Computed values

α-cristobalite SiO2(101) with 4.9 NH2 per nm², band of the symmetric N-H stretch of weakly hydrogen-bonded NH2 bonded to Si (the higher in wavenumber of 2 such; 4 modes per cell), 1.6 nm² cell by r²SCAN+rVV10 (remark: such values missed their lab check in r2SCAN+rVV10; one of several forms of this termination) => harmonic band position averaged over modes with intensities as weights 3465 cm^-1, harmonic frequency of the deuterated isotopologue (D replacing H) 2512 cm^-1
otherwise hydrogen-covered silicon (110) face, band of the symmetric Si-H stretch of SiH3 bonded to Ge (2 modes per cell) at the reacting site after the step Si2H6(g) → SiH3* + SiH3* (at two bonded surface atoms (bare Ge and bare Ge)), 1.3 nm² surface cell by DFT (PBEsol) (remark: the product may have lower forms) => harmonic band position averaged over modes with intensities as weights 2121 cm^-1